DFT results

Compound & System & Method & r(F-C) at the TS, bond broken [Å] & Lower-bound estimate of the imaginary harmonic frequency at the transition state [cm⁻¹] \\
\hline
pristine Ni(111) surface & etch step CHF3(g) → CHF2 (on 1 Ni) + F (on 3 Ni) (CHF3 breaking its C-F bond), 0.83 nm² cell & r²SCAN+rVV10 & 2.04 & 379 \\